GGA-PBEsol run on CoSiTi (space group Pnma), (010) face, slab thickness = 3.7 Å finished: D(E) averaged from about 0.2 eV below to about 0.2 eV above EF = 0.862 states/eV per atom
LDA run on Al2CoNi (space group P4/mmm), (110) face, slab thickness = 11.9 Å finished: D(E) averaged from about 0.2 eV below to about 0.2 eV above EF = 0.569 states/eV per atom
r2SCAN+SOC run on C2TiW (space group R-3m) finished: D(E) averaged from about 0.2 eV below to about 0.2 eV above EF = 0.285 states/eV per atom, average band velocity magnitude at EF = 6.447 10⁵ m/s
revPBE run on Au4Pd (space group C2/m), (001) face, slab thickness = 6.0 Å finished: D(E) averaged from about 0.2 eV below to about 0.2 eV above EF = 0.342 states/eV per atom